a-In–Ga–Zn–O with cation ratio In:Ga:Zn = 2:3:1, O atom (neighbours Ga at 1.86 Å (which has 4 O), Ga at 1.91 Å (3 O), In at 2.13 Å (5 O); 2.89 Å from the defect) at an O vacancy holding one H (charge 0; as H on metal; the missing O was bonded to 1 In, 2 Ga and 1 Zn; nearest metals Ga at 1.8 Å, Ga at 2.2 Å, In at 2.4 Å, Zn at 2.9 Å and Ga at 3.6 Å) | LAK on r2SCAN geometries (remark: not checked against measurements; a learned potential made the glass; it may ionize in a larger cell; this form is never the stable one in HSE06) | ¹⁷O isotropic hyperfine coupling constant -69.0 MHz | ¹⁷O hyperfine coupling A_xx (smallest-magnitude principal value) -58.0 MHz | principal ¹⁷O HFCC (middle in magnitude) -59.0 MHz | largest-magnitude ¹⁷O A-tensor principal component -91.0 MHz
monolayer ZrS2 on a polar monolayer of CuBiP2S6, √3×√3 on 1×1 cells, rotated by 30°, the polar layer strained to fit, the polar layer's dipole towards ZrS2, which lies on its side with the Cu | optB86b-vdW (remark: not checked against measurements) | VBO (ZrS₂ − polar layer) -0.460 eV | ZrS₂ VBM with respect to the vacuum level below the polar layer -6.826 eV | ZrS₂ CBM referenced to the vacuum level on the polar-layer side -5.712 eV
alpha-quartz SiO2 in P3221, Sn on Si's site next to a vacancy of Si, net spin 1 μB at charge -1 and 0 μB at charge -2, in a metastable form at charge -2 | HISS (remark: the same atoms are lower as another defect; it has rearranged away from the named sites; such values missed their lab check) | E_em^vert (e⁻ capture, initial q = -1) 2.76 eV | E_opt (vertical), electron photoionization to the conduction band from charge -2 6.32 eV | E_em for hole capture at q = -2 (vertical, if radiative) 2.65 eV | E_opt (vertical), hole photoionization to the valence band from charge -1 6.22 eV
Ti_Pd substitutional defect in amorphous Pd₈₀Si₂₀, averaged over sites | PBEsol on r2SCAN geometries (remark: the same calculation in r2SCAN missed its lab check; a learned potential made the glass; sites were chosen for an easy hop of the host's atom) | E_a(vacancy hop) − E_a(Pd self-hop), from barrier difference minus vacancy binding 0.25 eV
cubic Y₂O₃, migration of the C_O–V_O pair, path: the lowest for long-range travel, charge -2 | HSE06 hybrid DFT (remark: a rival form or path lies close; not checked against measurements) | lowest principal component of the activation elastic dipole tensor, transition state minus the orientation average of the ground state (positive if the crystal expands) -1.3 eV | second-largest eigenvalue of the migration dipole tensor P_sad − ⟨P_gs⟩, ground state averaged over its orientations, positive sign for dilation 3.6 eV | largest eigenvalue of ΔP_ij = P_ij(saddle) − ⟨P_ij(ground state)⟩ averaged over orientations (positive for lattice expansion) 12.9 eV
OH/H-terminated Si(100)-(2×1) (one of each per dimer, all OH on the same side of the row) after replacement of 3.4 OH per nm² by F, recoil ejection of SiF from the surface, 8.666 eV of recoil energy imparted along the outward normal to the entire SiF moiety, attached via 3 Si–Si bonds with its Si lying 1.51 Å beneath the topmost atom, 1.18 nm² simulation cell, 0 K, single run | r2SCAN molecular dynamics | instantaneous restoring force experienced by the SiF moiety at time 100.3 fs 0.88 eV/Å | instantaneous restoring force experienced by the SiF moiety at time 125.8 fs 0.50 eV/Å | instantaneous restoring force experienced by the SiF moiety at time 155.8 fs 0.26 eV/Å
uncovered (111) face of iridium, C atom (bonded to 3 H and C; one of 9 alike) of intact adsorbed Ta(NtBu)(NEt2)3, θ = 0.63 nm⁻² | RPBE ΔSCF on r2SCAN+rVV10 geometries (remark: not checked against measurements; a charge-transfer final state, so the main line may lie higher) | core-level C 1s binding-energy shift (relative to C bonded to 3 H and C in gaseous Ta(NtBu)(NEt2)3, a mean over 9 such atoms, after adding the adsorbate-free surface's work function) 0.26 eV
La-doped tetragonal (P42/nmc) HfO₂ with La on 6.25% of cation sites and compensating vacancies on 1.56% of O sites, film constrained in plane to the (111) net of the polar phase, biaxially strained by +2%, own lowest-energy orientation, alloy modeled by one Hf₃₀La₂O₆₃ SQS | DFT (PBEsol) (remark: the same calculation in r2SCAN+rVV10 missed its lab check; the tetragonal cell is distorted, and is tetragonal only on average) | ΔE relative to the polar Pca2_1 film 7.9 meV per formula unit
ordered Ge₀.₂₅Si₀.₇₅ in P4̄m2, no. 115, point defect Ni_Ge, alloy with an ordered atomic arrangement | G0W0@r2SCAN + r2SCAN relaxation energies (remark: less sure for a partly filled d or f shell; not converged with the cell's size; not checked against measurements) | ε(0/+) − E_v 0.16 eV
In-Zn-O in the amorphous phase (In:Zn at. ratio 1:3), O atom (neighbours Zn at 1.86 Å (which has 3 O), Zn at 1.95 Å (4 O), Zn at 2.02 Å (4 O), Zn at 2.12 Å (5 O); 2.69 Å from the defect) at an O vacancy (charge +2; the missing O was bonded to 1 In and 3 Zn; nearest metals Zn at 2.2 Å, Zn at 2.4 Å, Zn at 2.4 Å, In at 2.6 Å and Zn at 3.1 Å), 1 eV broadening, energies calibrated against the measured ZnO peak | r2SCAN with a full core hole (remark: such values missed their lab check; a learned potential made the glass) | photon energy of the 5th of 5 absorption maxima at the oxygen K edge 546.3 eV
the gas-phase dissociative electron attachment e⁻ + TiCl3(hfac) → TiCl2(hfac)⁻ + Cl, hfac: hexafluoroacetylacetonato | PBE0-D3(BJ)//ωB97X-D3(BJ) (remark: not checked against measurements) | minimum energy thermochemically required for the reaction at 0 K -0.08 eV
β-Ga₂O₃ in C2/m, no. 12, point defect Oᵢ, total magnetization (μB): 1 for q = -1, 0 for q = -2, metastable minimum for q = -2 | DD-r2SCAN (remark: one charge is never the lowest (negative U); one vibration describes it poorly; such barriers missed their lab check, and real ones can be far lower) | classical electron trapping barrier from configuration-coordinate potential energy curves, defect charge -1 before capture 0.11 eV | Marcus electron-capture barrier, q = -1 0.04 eV
cyclo[C(CC)CCHCHCH]* + * → cyclo[C(CC)CCCHCH]* + H* on RuAl(110) (Al/Ru-terminated) | harmonic transition-state theory on RPBE//rev-vdW-DF2 | log10 k_fwd (s⁻¹) at 200 °C 3.1 | log10 k_fwd (s⁻¹) at 300 °C 4.9 | log10 k_fwd (s⁻¹) at 400 °C 6.2 | log10 k_b (s⁻¹ per site, unit coverages) at 300 °C 5.9
amorphous In-Ga-Zn oxide (In:Ga:Zn = 1:1:4), Zn atom (bonded to 4 O; 3.53 Å from the defect) at interstitial H (charge -1; as H on metal; nearest metals Zn at 1.9 Å, In at 1.9 Å, Zn at 2.2 Å, Zn at 2.5 Å and Zn at 3.2 Å) | HSE06 on r2SCAN geometries (remark: such values missed their lab check; a learned potential made the glass; usually not the lowest form at this charge; includes a lasting rearrangement of the glass) | ⁶⁷Zn NQCC (C_Q) -26.3 MHz
atomic O adsorbed on Al/Co-terminated CoAl(110) precovered with 6.6 CO per nm², 0.91 nm² of surface per periodic cell | r2SCAN+rVV10//rev-vdW-DF2 (remark: the same calculation in rev-vdW-DF2 missed its lab check on clean surfaces; the energy of spin polarization is rev-vdW-DF2's; the slab's lower magnetic state isn't used) | formation energy (reference species: H₂O(g), H₂(g)) -1.21 eV | change in adsorption energy relative to the clean surface (positive = weaker binding) -0.38 eV
NbSi₂ in P6₂22, no. 180, tin impurity atoms dissolved, Δμ_i ≤ 0 and vacancy E_f ≥ 0 as the only bounds on the rich limits, no limits from other compounds | PBEsol on r2SCAN geometries (remark: the same calculation in r2SCAN missed its lab check) | activation energy for Si-vacancy-mediated diffusion at equilibrium under Nb-rich conditions, referenced to the most stable site 2.37 eV | equilibrium E_a for Si-vacancy-assisted diffusion from the ground-state site, Si-rich 3.36 eV